Simulation summary

formula, symmetry, case, functional, remark, E_vac − E_VBM [eV]
Cs2CuAuI6, I4/mmm, "(100) surface, 12.1 Å film", PBEsol, -, 5.61
MgHg₂Zn₂Te₅(11-20) surface, "R3m, rhombohedral", 6.7-Å-thick slab, HSE06, -, 5.65
RbK₅As₂(11-20) surface, "P3m1, trigonal", 8.7-Å-thick slab, r²SCAN, -, 2.14
Ga₂AlAs₃(10-10) surface, "P31m, trigonal", 18.0-Å-thick slab, r²SCAN, -, 5.25
Na₅InO₄(100) surface, "Pmmn, orthorhombic", 11.0-Å-thick slab, LDA, -, 4.23
InBiS, "C2/m, monoclinic", "ultrathin sheet, thickness of 5 layers", r2SCAN+D3(BJ)+SOC, -, 4.44
GaAl₃P₂Sb₂(010) surface, "Cm, monoclinic", 10.3-Å-thick slab, r²SCAN, -, 5.38
scheelite-type LuPO₄(001) surface, -, 13.7-Å-thick slab, LDA, -, 7.59
In₂Ga₃AsSb₄(11-20) surface, "R3m, rhombohedral", 8.8-Å-thick slab, HSEsol, -, 5.01
Rb₂LiRhH₆(11-20) surface, "P-3m1, trigonal", 11.8-Å-thick slab, HSE06, -, 5.21
VOF₃, "Cmc2₁, orthorhombic", "ultrathin sheet, thickness of 2 layers", mBEEF, -, 10.58
Hg₃STe₂(100) surface, "Imm2, orthorhombic", 6.7-Å-thick slab, vdW-DF-cx, -, 5.19
RbNaTlBi, -, "(11-20) slab, with a thickness of about 11 Å, orientation given in the ordered crystal's own axes", TM, -, 2.94
Sn3ZnO4, Amm2, "sheet, 1 layer", r2SCAN+D3(BJ), doubtful, 5.15
InGa₅Te₃Se₃, -, ultrathin sheet, r2SCAN+D3(BJ)-ATM, doubtful, 5.43
GaAlSe₃, -, "point defect V_Ga⁰ in a sheet, 30 atoms/cell", r²SCAN, doubtful, 5.70
In₂Si₂P₃Br₃, -, ultrathin sheet, PBEsol+D3(BJ), doubtful, 5.79
CsLaTe₂(11-20) surface, "R-3m, rhombohedral", 14.1-Å-thick slab, r2SCAN+D3(BJ)-ATM, -, 4.34
InGaS₃, "Cmc2₁, orthorhombic", "ultrathin sheet, 1-layer-thick film", HSE06+D3(BJ), -, 7.48
Hf₂S₃Se, "Pm, monoclinic", "ultrathin sheet, 1-layer-thick film", optB88-vdW, doubtful, 6.36
AgCuAl₂Se₄(100) surface, "I-42m, tetragonal", 8.4-Å-thick slab, PBEsol, -, 5.49
ScBiSe₃(100) surface, "P2₁/m, monoclinic", 13.0-Å-thick slab, r²SCAN, -, 6.32
HBiSe₂O₆, "Cmc2₁, orthorhombic", "ultrathin sheet, 1-layer-thick film", HLE16, doubtful, 8.29
Na₃Sr₃Sb₂Bi, -, "(10-10) slab, ~14 Å thick, indexed on the ordered crystal's axes, outermost Sr replaced by Ba", PBEsol, -, 2.50